Computed values

* CaNb2O6Sr in Pmm2, orthorhombic: DFT (PBE) energy of formation -2.78 eV/atom
* AsGa2N2Sb in I-4m2, tetragonal: DFT (PBE) energy of formation 0.27 eV/atom
* NTiZr2 in P63/mmc, hexagonal: DFT (PBEsol) energy of formation -0.92 eV/atom
* niobium phosphide (NbP) in P-6m2, hexagonal: r2SCAN meta-GGA energy of formation -1.10 eV/atom
* Sn2PbSi in P21/m: DFT (PBEsol) energy of formation 0.21 eV/atom
* AsGaInSb in R3m, rhombohedral: PET-OMAD-S (machine-learned potential) energy of formation -0.17 eV/atom
* Ba10InAl10Pb in Pmm2: DFT (PBE) (remark: doubtful: it includes the strain energy of another functional's geometry) energy of formation -0.32 eV/atom
* MoSSe in P-6m2, hexagonal: optB86b-vdW (remark: doubtful: it includes the strain energy of another functional's geometry) energy of formation -0.86 eV/atom